Calculated properties

| compound | space group | functional | enthalpy of formation [eV/atom] |
|---|---|---|---|
| Al2WO6 | P42/mnm | r2SCAN meta-GGA | -2.85 |